## H-terminated Ge(111) with one H per top-layer Ge atom, reaction Ge-H* + SiH3(NiPr2) → Ge-SiH3* + HNiPr2 (ligand exchange on a hydrogen-ended surface), 1.25 nm² surface cell
HSE06-D3(BJ)//r2SCAN+rVV10 results
remark: not checked against measurements; a lower path may exist
activation barrier (largest rise from a minimum to a saddle): 0.66 eV
transition-state energy (relative to the separated reactants): 0.08 eV
reverse barrier (largest rise from a minimum to a saddle): 0.63 eV
overall barrier (largest rise from any state to a later one, desorption included): 0.66 eV

## Si(111), with one OH on each top Si atom, reaction O-H* + AlMe3 → O-AlMe2* + CH4 (first ligand exchange), 1.15 nm² supercell
HSE06-D3(BJ)//r2SCAN+rVV10 results
remark: r2SCAN+rVV10 missed its lab check on barriers
activation barrier (from the adsorbed state): 0.46 eV
transition-state energy (relative to the separated reactants): -0.68 eV
reverse barrier (from the adsorbed products): 1.48 eV

## hydroxylated Al<sub>2</sub>O<sub>3</sub>(0001) of the α phase, with 15.3 bridging OH groups per nm², reaction O-Ta(NtBu)(NEt2)2* + H2O → O-Ta(NtBu)(NEt2)(OH)* + HNEt2 (co-reactant's ligand exchange; following O-H* + Ta(NtBu)(NEt2)3 → O-Ta(NtBu)(NEt2)2* + HNEt2; the grafted Ta is bonded to one O and two OH of the surface), 1.37 nm² supercell
rev-vdW-DF2//r2SCAN+rVV10 results
remark: r2SCAN+rVV10 missed its lab check on barriers; a higher saddle may lie on the way; a lower path may exist
activation barrier (from the adsorbed state): 1.32 eV
transition-state energy (relative to the separated reactants): 0.60 eV
reverse barrier (from the adsorbed products): 0.65 eV

## amorphous Al3O3N, reaction Al-N + NH3 → Al-NH2 + H-N of one molecule with one Al-N bond, at one 2.04 Å bond picked for a low transition state, with the attacked Al bonded to 1 O and 3 N, and the leaving N to 4 Al at angles of 107°, 110° and 112° to the bond
PBE0-D3(BJ) on r2SCAN+rVV10 geometries results
remark: barely checked against measurements; a learned potential made the glass; other bonds change too; probably about 0.2 eV too low, to judge by coupled cluster on molecules; the search is unsure in glasses with a metal; includes the molecule's move from another atom, where it may react more easily; next to no barrier is left with zero-point energy
activation barrier (from the molecule's lowest state beside the bond): 0.07 eV

## amorphous Ta2O5, reaction Ta-O + HBr → Ta-Br + H-O of one molecule with one Ta-O bond, at the bond with the lowest transition state found
r2SCAN+rVV10 results
remark: barely checked against measurements; a learned potential made the glass; probably about 0.2 eV too low, to judge by coupled cluster on molecules; the search is unsure in glasses with a metal; the molecule may have easier ways to react; the attacked bond doesn't fully break
activation barrier (from the molecule's lowest state beside the bond): 0.23 eV

## α-cristobalite SiO<sub>2</sub>(101) surface with 4.9 single silanol groups/nm², reaction O-Ta(NMe2)4* + OH → O-Ta(NMe2)3(NMeCH2)* + H2O (hydrogen abstraction by a radical; following O-H* + Ta(NMe2)5 → O-Ta(NMe2)4* + HNMe2; the grafted Ta is bonded to one O of the surface), 1.63 nm² supercell
r2SCAN+rVV10 results
remark: not checked against measurements; no saddle was found
activation barrier (from the start of the path): 0.00 eV
overall barrier (largest rise from any state to a later one, desorption included): 0.26 eV

## β-Si3N4(0001) with 6.0 NH2 and 6.0 NH per nm², reaction N-SiH(NH2)2* + NH3 → N-Si(NH2)3* + H2 (co-reactant's ligand exchange; following N-H* + SiH2Cl2 → N-SiH2Cl* + HCl and then N-SiH2Cl* + NH3 → N-SiH2(NH2)* + HCl and then N-SiH2(NH2)* + NH3 → N-SiH(NH2)2* + H2; the grafted Si is bonded to one NH of the surface), 1.50 nm² cell
r2SCAN+rVV10 results
remark: this method missed its lab check on barriers; a higher saddle may lie on the way
activation barrier (from the adsorbed state): 1.64 eV
transition-state energy (relative to the separated reactants): 1.25 eV
reverse barrier (from the adsorbed products): 1.82 eV

## clean GaSb (110), reaction SiH4(g) → SiH3* + H* (dissociative adsorption; SiH3 goes to the Ga atom and H to the Sb atom) at two bonded surface atoms (bare Ga and bare Sb), 1.58 nm² surface cell
r2SCAN+rVV10 results
remark: this method missed its lab check on barriers
activation barrier (from the adsorbed state): 1.15 eV
transition-state energy (relative to the separated reactants): 0.82 eV
reverse barrier: 0.64 eV
overall barrier (largest rise from any state to a later one): 1.15 eV